r2SCAN run on Y8As4PSe3 (R-3m), O_{i}×, 32-atom supercell finished: maximum host-atom displacement = 0.299 Å
MACE-MPA-0 (machine-learned potential) run on InGa2AlP3N (Cm) finished: formation energy = -0.33 eV atom⁻¹
PET-OMat-S (machine-learned potential) run on PtAg8 (I4/mmm) finished: formation energy = -0.01 eV atom⁻¹
LDA run on Hf2WAl3 (R-3m) finished: D(E) averaged from about 0.4 eV below to about 0.4 eV above EF = 0.647 states/eV per atom
MACE-MPA-0 (machine-learned potential) run on Ag3TeSe4 (Pmn21) finished: formation energy = -0.02 eV atom⁻¹
HSE06 run on CoNi2Cu2(0001) slab (P-3m1), d_slab = 10.2 Å (remark: doubtful: the cells may be in different spin or electronic states, so their differences needn't come from the stated change) finished: magnetic moment = 0.64 μB per atom
TM run on Sr2Pb2Sb2O (I4mm) finished: volume per atom = 28.5 Å3/atom
LDA run on HgRhF6 (R-3), Hg_{i}×, 32-atom supercell finished: net spin magnetisation per cell = 2 μ_B, largest local magnetic moment (spin contribution) = 0.377 μ_B
HSE06 run on WC-type tantalum(III) nitride, Cd_{Ta}, 1 of 18 replaced finished: substitutional energy = 6.24 eV
r2SCAN run on CoPt4, (10-11) film, about 7 Å thick ({733} on the underlying cubic axes) finished: calculated band gap = 0.00 eV
r2SCAN run on Ta4Co3IrGe4 (Pm) finished: formation energy = -0.41 eV atom⁻¹
rVV10 run on Mg2ZnO3 (P42/mmc), In_{Zn}, 1 of 4 replaced (remark: doubtful) finished: net spin magnetisation per cell = 0.002 μ_B, largest local magnetic moment (spin contribution) = 0.000 μ_B
TM run on Y2ScInN4 (C2/m), Cd_{In}, 1 of 4 replaced (remark: doubtful: it includes the strain energy of another functional's geometry) finished: substitutional energy = 1.62 eV
PET-OMAD-S (machine-learned potential) run on Sc6IrSb2(10-10) slab (P-62m), d_slab = 19.8 Å finished: surface formation energy = 1.07 J/m^2
r2SCAN run on Sc2BiSbO8(100) slab (Cmmm), d_slab = 10.0 Å finished: mean nearest-neighbour distance = 1.982 Å, height difference between the highest and lowest nuclei in the film = 9.312 Å, minimum interatomic distance = 1.885 Å
r²SCAN+D3(BJ) run on TaNb5As3P3 (Imm2) finished: D(E) averaged from about 0.4 eV below to about 0.4 eV above EF = 0.238 states/eV per atom
r2SCAN run on InAlSb2(100) slab (P-4m2), d_slab = 6.7 Å finished: ionisation energy = 4.89 eV
PBEsol run on MgLa3Y2(101) slab (P4/mmm), d_slab = 10.6 Å finished: surface formation energy = 0.98 J/m^2
r2SCAN run on K2AcBiSe4 (P2/m), Se_{i}×, 32-atom supercell, elemental reference states finished: formation enthalpy = 0.62 eV
HSE06 run on ZrNiSi(11-20) slab (P63mc), d_slab = 8.0 Å finished: calculated band gap = 0.00 eV
HSE06 run on In4Al2P3As3 (P3m1), As_{In}× (site 4 of 4), 48-atom supercell finished: calculated widest gap in the density of states around EF = 0.622 eV, calculated occupied-unoccupied gap = 0.622 eV
PBEsol run on MgMnF4(001) slab (C2/c), d_slab = 3.6 Å finished: electron affinity = 2.91 eV
MS0 run on Ti2Nb5Mo (I4/mmm) finished: D(E) averaged from about 0.4 eV below to about 0.4 eV above EF = 1.424 states/eV per atom
HSE06 run on Ti5Cr3N8 (P4mm), C substituting for N (site 7 of 8), 12.5% C finished: net spin magnetisation per cell = 7.183 μ_B, largest local magnetic moment (spin contribution) = 2.434 μ_B
r²SCAN+SOC run on Ta3NbC4 (Fmm2) finished: D(E) averaged from about 0.4 eV below to about 0.4 eV above EF = 0.701 states/eV per atom
LDA run on HfZrZn4 (F-43m), Zn_{Zr}×, 24-atom supercell finished: D(E) averaged from about 0.4 eV below to about 0.4 eV above EF = 0.761 states/eV per atom
BEEF-vdW run on YSc2Al(110) slab (P4mm), d_slab = 9.4 Å finished: D(E) averaged from about 0.2 eV below to about 0.2 eV above EF = 1.359 states/eV per atom
r2SCAN run on CsSrN9 (C2/c) finished: a-axis length = 9.161 Å, cell length b = 10.19 Å, c-axis length = 9.040 Å
HSE12s run on MnFeGe(010) slab (Pmmn), d_slab = 7.5 Å finished: magnetic moment = 2.40 μB per atom
LDA run on LiCaCl3 (R3c), neutral Li-on-Ca antisite, 40-atom cell, from the pure elements (remark: doubtful: it includes the strain energy of another functional's geometry) finished: formation enthalpy = 5.21 eV
LDA run on Cs2Ge3Te5(010) slab (C2/m), d_slab = 6.5 Å finished: workfunction = 4.30 eV
optPBE-vdW run on Y6Zn5Al(010) slab (Cmmm), d_slab = 15.0 Å (remark: doubtful: it includes the strain energy of another functional's geometry) finished: surface formation energy = 1.10 J/m^2